Formula & Theory & Remark & Excess energy of Rh on a substitutional site over the most favorable Rh configuration there [eV] & Energy difference between the substitutional Rh–vacancy pair on Ru sites and the most stable state of Rh there [eV] \\
\hline
Rh diffusion in bulk hcp Ru & PBEsol & the same calculation in r2SCAN missed its lab check & 0.00 & 2.99 \\